{"formula": "a-InGaZnO (In:Ga:Zn = 5:1:3)", "case": "In atom (bonded to 6 O; to 5 O without the defect; 2.73 Å from the defect) at interstitial H (charge +1; as a hydroxyl; nearest metals Zn at 2.4 Å, In at 2.7 Å, Ga at 2.8 Å, In at 2.8 Å and Zn at 3.0 Å)", "xc": "r2SCAN meta-GGA", "remark": "such values missed their lab check, which had only other elements; a learned potential made the glass", "C_Q(¹¹⁵In) [MHz]": -206, "quadrupolar asymmetry parameter ηQ": 0.39}
{"formula": "low-density amorphous InGaZnO₄ (5.53 g/cm³)", "case": "In atom (bonded to 6 O; 3.89 Å from the defect) at an O vacancy holding one H (charge -1; as H on metal; the missing O was bonded to 2 In and 1 Zn; nearest metals Zn at 1.7 Å, In at 1.7 Å, In at 2.3 Å, Zn at 3.2 Å and In at 3.3 Å)", "xc": "LAK on r2SCAN geometries", "remark": "such values missed their lab check, which had only other elements; a learned potential made the glass; metals trap two of the electrons, and in HSE06 such forms are almost never as stable as charge +1; the sign means little, as η is near 1", "C_Q(¹¹⁵In) [MHz]": 320}